DFT results

Task: estimate the transition-state theory on optB88-vdW//r²SCAN+rVV10 (no better than guessing on published processes) result for the initial uptake of HfCl4 after the inhibitor butanethiol (100 Pa; a layer with a one-molecule gap in each cell wherever it stays) on bare Pt(111) versus amorphous SiO2 with 4.1 OH per nm² (precursor at 10 Pa) (remark: r2SCAN+rVV10 missed its lab check on sticking probabilities; first steps on ideal surfaces, not a film's selectivity; one patch of a glass that a learned potential made; the limits are for a further step that takes 1 s or no time; the slab has a lower form; this approach missed its lab check on selectivity; uptake on Pt(111) is rough).
Answer: lower limit of log10 r$_{uptake}$(Pt(111)) − log10 r$_{uptake}$(SiO$_{2}$) at 150 °C -7.1, lower limit of log10 r$_{uptake}$(Pt(111)) − log10 r$_{uptake}$(SiO$_{2}$) at 250 °C -8.9, lower limit of log10 r$_{uptake}$(Pt(111)) − log10 r$_{uptake}$(SiO$_{2}$) at 350 °C -10.0, orders of magnitude by which uptake on Pt(111) is faster than on SiO$_{2}$ at 150 °C, upper limit 0.0, orders of magnitude by which uptake on Pt(111) is faster than on SiO$_{2}$ at 250 °C, upper limit 0.0 and orders of magnitude by which uptake on Pt(111) is faster than on SiO$_{2}$ at 350 °C, upper limit 0.1

Task: estimate the one-shot HSE06 on r²SCAN+rVV10 orbitals and geometries result for a free-standing (100) slab of antipolar orthorhombic (Pbca) HfO$_{2}$ with 6 cation layers (indexed on a 10.0 × 5.2 × 5.0 Å cell, at +3% biaxial strain, bare) (remark: not checked against measurements; it may have no barrier to the lower form; only metastable; the k-mesh can miss a band edge).
Answer: ionization energy averaged over both surfaces 8.19 eV, electron affinity χ (two-surface average) 2.86 eV and computed electronic band gap (counting any surface states) 5.33 eV